Simulation summary

crystal, space group, theory, result
monoclinic LaNiAu, "P21/c, #14", r2SCAN meta-GGA, "electrons per atom (filled shells, La 5d) 2.3; band centre from the Fermi level (filled shells, La 5d) -2.58 eV; electrons per atom (filled shells, La 4f) 0.2; band centre from the Fermi level (filled shells, La 4f) -2.02 eV; electrons per atom (filled shells, Ni 3d) 8.9; band centre from the Fermi level (filled shells, Ni 3d) -1.64 eV"
LaW2Ge2C, P4/mmm, r2SCAN meta-GGA, "electrons per atom (filled shells, Ge 4s) 1.3; band centre from the Fermi level (filled shells, Ge 4s) -9.60 eV; electrons per atom (filled shells, Ge 4p) 2.8; band centre from the Fermi level (filled shells, Ge 4p) -3.67 eV; electrons per atom (filled shells, C 2p) 3.2; band centre from the Fermi level (filled shells, C 2p) -4.52 eV"
orthorhombic YPdIn, "Pnma, #62", r2SCAN meta-GGA, "electrons per atom (filled shells, In 5p) 2.3; band centre from the Fermi level (filled shells, In 5p) -2.58 eV"
Ti5Ir6In, Cmmm, r2SCAN meta-GGA, "electrons per atom (filled shells, In 5p) 2.5; band centre from the Fermi level (filled shells, In 5p) -4.28 eV"